{"compound": "amorphous HfO2 with 6.7 OH per nm²", "system": "reaction [C3H4F3S]* + HfCl4 → Cl* + [C3H4F3S]HfCl3 at a full inhibitor layer of CF3C2H4SH (bound by CF3C2H4SH + OH* → C3H4SF3* + H2O; 3.3 per nm²), less one molecule per cell,, 1.19 nm² cell", "method": "r2SCAN+rVV10", "remark": "not checked against measurements; in the adsorbed product the ligand only bridges to the surface; one patch of a glass that a learned potential made", "reaction energy (from the separated reactants to the adsorbed products) [eV]": -0.71}
{"compound": "bare Ru(0001)", "system": "reaction C8H20NSi* → CH2* + C7H18NSi* at a full inhibitor layer of (tert-butyl)(dimethylamino)dimethylsilane (bound by SiMe2(tBu)(NMe2) → SiC8H20N* + ½ H2; 1.9 per nm²), 1.57 nm² cell", "method": "RPBE//r2SCAN+rVV10", "remark": "r2SCAN+rVV10 missed its lab check on layers' densities and losses; other bonds change too; the products may lie far above their lowest places", "reaction energy (to the adsorbed products) [eV]": 0.59}
{"compound": "bare (100) face of TiN", "system": "reaction [C7H8N]* + MoO2Cl2 → Cl* + [C7H8N]MoO2Cl at a full inhibitor layer of p-toluidine (bound by toluidine → C7H8N* + ½ H2; 5.6 per nm²), less one molecule per cell,, 1.78 nm² supercell", "method": "optB88-vdW//r2SCAN+rVV10", "remark": "not checked against measurements", "reaction energy (from the separated reactants to the separated products) [eV]": 0.10}
{"compound": "amorphous MoO₃ with 4.1 × 10¹⁴ OH/cm² (model of Mo native oxide)", "system": "reaction Ru(tmm)(CO)3 → Ru(tmm)(CO)2* + CO (Ru(tmm)(CO)3 = tricarbonyl(trimethylenemethane)ruthenium) at a full inhibitor layer of ethanol (bound by EtOH + OH* → C2H5O* + H2O; 3.4 per nm²), 1.46 nm² supercell", "method": "r2SCAN+rVV10", "remark": "not checked against measurements; a structure isn't fully relaxed; one patch of a glass that a learned potential made", "reaction energy (from the separated reactants to the adsorbed products) [eV]": 0.50, "reaction energy (from the separated reactants to the separated products) [eV]": 0.72}
{"compound": "bare Cu(111)", "system": "reaction Cu(hfac)2 → Cu(hfac)* + hfac* (Cu(hfac)2 = bis(hexafluoroacetylacetonato)copper) at a full inhibitor layer of butanethiol (bound by BuSH → C4H9S* + ½ H2; 6.1 per nm²), 1.48 nm² cell", "method": "r2SCAN+rVV10", "remark": "not checked against measurements; a surface atom is drawn up, over an unknown barrier", "reaction energy (from the separated reactants to the adsorbed products) [eV]": 1.11}
{"compound": "amorphous Ta2O5 with 4.7 OH per nm²", "system": "reaction [C4H10O3P]* + Ru(tmm)(CO)3 → [C4H10O3P]Ru(tmm)(CO)2* + CO (Ru(tmm)(CO)3 = tricarbonyl(trimethylenemethane)ruthenium) at a full inhibitor layer of butylphosphonic acid (bound by BuPO3H2 + OH* → PC4H10O3* + H2O; 4.7 per nm²), less one molecule per cell,, 1.27 nm² cell", "method": "r2SCAN+rVV10", "remark": "not checked against measurements; one patch of a glass that a learned potential made; the reference layer relaxed to a lower form; the slab has a lower form", "reaction energy (from the separated reactants to the adsorbed products) [eV]": 1.35}
{"compound": "clean (110) facet of W", "system": "reaction W(CO)6 → W(CO)5* + CO* at a full inhibitor layer of (dimethylamino)trimethylsilane (bound by SiMe3(NMe2) → SiC5H14N* + ½ H2; 2.0 per nm²), 1.48 nm² supercell", "method": "rev-vdW-DF2//r2SCAN+rVV10", "remark": "not checked against measurements; the inhibitors move aside, over an unknown barrier", "reaction energy (from the separated reactants to the adsorbed products) [eV]": -3.39}
{"compound": "amorphous SiO₂ with 4.1 OH per nm² after the reaction O-H* + Mo(PhEt)2 → O-Mo(PhEt)(PhEt·H)*", "system": "reaction Mo(PhEt)(PhEt·H)* + H2 → MoH(PhEt)(PhEt·H)* + H* (with that H on an atom that held the fragment, and then MoC16H22 leaves to the gas), 1.45 nm² supercell", "method": "HSE06-D3(BJ)//r2SCAN+rVV10", "remark": "not checked against measurements; one patch of a glass that a learned potential made; the precursor's own reaction is doubtful; the slab has a lower form", "reaction energy (from the separated reactants to the adsorbed products) [eV]": -0.29, "reaction energy (from the separated reactants to the separated products) [eV]": 1.21, "desorption energy of the gaseous product [eV]": 1.50}
{"compound": "(2×1)-reconstructed Si(100) with each dimer capped by one NH₂ and one H (NH₂ groups all on the same side of the row)", "system": "reaction N-H* + MoO2Cl2 → N-MoO2Cl* + HCl, 1.18 nm² supercell", "method": "optB88-vdW//r2SCAN+rVV10", "remark": "not checked against measurements; the adsorbed by-product has given its proton to another atom", "reaction energy (from the separated reactants to the adsorbed products) [eV]": -0.96, "desorption energy of the gaseous product [eV]": 0.87}
{"compound": "amorphous Si₃N₄ surface with 4.3 F atoms and 4.3 NH groups per nm²", "system": "reaction N-H* + Ru(PhEt)(Et-chd) → N-Ru(PhEt)(Et-chd·H)* (Ru(PhEt)(Et-chd) = (1-ethyl-1,4-cyclohexadiene)(ethylbenzene)ruthenium), 1.16 nm² supercell", "method": "HSE06-D3(BJ)//r2SCAN+rVV10", "remark": "not checked against measurements; its edge-sharing tetrahedra may be unusually reactive; one patch of a glass that a learned potential made; the path runs on past a lower product; the slab has a lower form", "reaction energy (from the separated reactants to the adsorbed products) [eV]": 0.18}
{"compound": "clean (110) facet of Mo", "system": "reaction [C5H4N]* + MoO2Cl2 → Cl* + [C5H4N]MoO2Cl* at a full inhibitor layer of pyridine (bound by pyridine → C5H4N* + ½ H2; 4.6 per nm²), 1.54 nm² supercell", "method": "rev-vdW-DF2//r2SCAN+rVV10", "remark": "not checked against measurements", "reaction energy (from the separated reactants to the adsorbed products) [eV]": -0.27}
{"compound": "amorphous InGaZnO₄ surface bearing 6.9 OH groups per nm²", "system": "reaction [C6H5N]H* + Ru(EtCp)2 → [C6H5N]Ru(EtCp)* + EtCpH (Ru(EtCp)2 = bis(ethylcyclopentadienyl)ruthenium) at a full inhibitor layer of aniline (bound by aniline + OH* → C6H6N* + H2O; 4.3 per nm²), less one molecule per cell,, 1.16 nm² supercell", "method": "optB88-vdW//r2SCAN+rVV10", "remark": "not checked against measurements; one patch of a glass that a learned potential made; the slab has a lower form", "reaction energy (from the separated reactants to the adsorbed products) [eV]": 1.91, "reaction energy (from the separated reactants to the separated products) [eV]": 2.33}
{"compound": "rutile SnO₂(110) bearing 4.7 on-top (terminal) OH and 4.7 bridging OH per square nanometre", "system": "reaction O-H* + Ru(EtCp)2 → O-Ru(EtCp)* + EtCpH (Ru(EtCp)2 = bis(ethylcyclopentadienyl)ruthenium) at a full inhibitor layer of (dimethylamino)trimethylsilane (bound by SiMe3(NMe2) + H* → SiC3H9* + C2H7N; 2.3 per nm²), less one molecule per cell,, 1.29 nm² supercell", "method": "HSE06-D3(BJ)//r2SCAN+rVV10", "remark": "not checked against measurements; sensitive to the slab's thickness", "reaction energy (from the separated reactants to the adsorbed products) [eV]": 0.78, "reaction energy (from the separated reactants to the separated products) [eV]": 2.23}
{"compound": "amorphous Al₂O₃ surface bearing 7.2 OH groups per nm²", "system": "reaction O-H* + Ru(dmpd)2 → O-Ru(dmpd)* + Hdmpd (Ru(dmpd)2 = bis(2,4-dimethylpentadienyl)ruthenium), 2.22 nm² supercell", "method": "rev-vdW-DF2//r2SCAN+rVV10", "remark": "not checked against measurements; one patch of a glass that a learned potential made; the slab has a lower form", "reaction energy (from the separated reactants to the adsorbed products) [eV]": -0.26, "reaction energy (from the separated reactants to the separated products) [eV]": 0.49, "desorption energy of the gaseous product [eV]": 0.75}